DFT results

When ordered AlSe0.75S0.25 [P3m1] is calculated with GW (G0W0@PBE), the theoretical smallest direct gap is 3.355 eV.